DFT-HSE06 gives AgAlSe2O8 (C2/m) (at 4 GPa) a V/N of 12.3 Å3/atom.
DFT-PBEsol predicts that MgCd3Te4 (Pmm2) has an energy relative to the I-42m ordering of -0.351 meV/atom.
MACE-MPA-0 (machine-learned potential) gives tetragonal HfNiSiAs (P4/nmm) a wavenumber of the lowest-lying optical phonon at the Brillouin zone centre (negative if imaginary) of 80.86 cm-1.
DFT-PBEsol gives monoclinic SrMgO4 (C2) a wavenumber of the lowest-lying optical phonon at the Brillouin zone centre (negative if imaginary) of 149.4 cm-1, a direction-averaged optical dielectric constant of 3.448 and an orientationally averaged refractive index in the long-wavelength limit of 1.857.
rev-vdW-DF2 predicts that rhombohedral SbN9 (R-3) (at p = 1 GPa) has a V/N of 13.6 Å3/atom.
optB88-vdW gives monoclinic ReMo2PtTe8 (P2/m) an E_f of 0.07 eV atom⁻¹.
MACE-MPA-0 (machine-learned potential) predicts that tetragonal Sc2BC2 (I4/mmm) has a V/N of 11.7 Å3/atom.
r²SCAN+D3(BJ)-ATM predicts that Ag4Au4Al (Cm) has an electronic DOS in a window of about ±0.2 eV centered on the Fermi energy of 0.276 states/eV per atom.
DFT-r2SCAN predicts that monoclinic In2NbBr6 (C2/m) has a mass density of 4.658 g/cm^3, an average nearest-neighbour interatomic distance of 2.732 angstrom, a lattice parameter along the a axis of 12.57 angstrom, a unit cell dimension b of 7.388 angstrom, a unit cell dimension c of 7.656 angstrom and a β angle of the conventional unit cell of 126.5 degrees.
r²SCAN+SOC predicts that A15 Nb3Sn (-3% (110) biaxial strain) (remark: doubtful: the cells may differ in a second way, such as a distortion that only some of them made, so their differences needn't come from the stated change) has an electronic DOS in a window of about ±0.2 eV centered on the Fermi energy of 1.078 states/eV per atom.
DFT-r2SCAN predicts that orthorhombic GdY3Cu2O8 (Amm2) (+1% [010] uniaxial strain) has a largest local magnetic moment (spin contribution) of 6.910 Bohr magnetons, a ΔE vs. the undeformed cell of 1.412 meV/atom and a uniaxial normal stress (compression negative) of 3.639 GPa.
MS0 gives orthorhombic Ag2GeSSe2 (Cmc21) (remark: doubtful: it includes the strain energy of another functional's geometry) an E_f of -0.17 eV atom⁻¹.
r²SCAN+rVV10 gives trigonal HgSiS (P3m1) a median of the energy distribution of optical transitions of 2.306 eV.
HSE12 predicts that trigonal ordered Sn0.2Si0.8C (P3m1) has a calculated band gap of 1.79 eV.
SevenNet-l3i5 (machine-learned potential) predicts that orthorhombic CoPdB2 (Pmc21) has a shear modulus (VRH average) of 63.28 GPa, a Young's modulus E in the Hill approximation of 173.5 GPa, a VRH Poisson's ratio of 0.371, a polycrystalline longitudinal sound velocity of 6.090 km s⁻¹, a S-wave velocity of the polycrystalline material of 2.758 km s⁻¹ and an elastic Debye temperature θD of 439.8 K.
DFT (LDA) gives tetragonal Co2Pd2GeSi (P4mm) an electronic DOS in a window of about ±0.2 eV centered on the Fermi energy of 1.067 states/eV per atom and a largest local magnetic moment (spin contribution) of 0.000 Bohr magnetons.